Task: estimate the rev-vdW-DF2 result for atomic F adsorbed on Ir(111) precovered with 3.9 N per nm² (1.03 nm² cell).
Answer: shortest bond from adsorbate F to surface Ir 1.95 Å